Ru [P63/mmc], jump of one solute Mo atom into a neighboring Ru vacancy, 2.7 Å jump with fractional vector 1, 1, 0; RPBE (remark: not checked against measurements); energy barrier: 1.79 eV
niobium [Im-3m, no. 229], migration of a substitutional In impurity atom into a neighboring V_Nb, 2.86 Å hop along (0.5, 0.5, 0.5) in fractional coordinates; RPBE (remark: not checked against measurements); energy barrier: 0.68 eV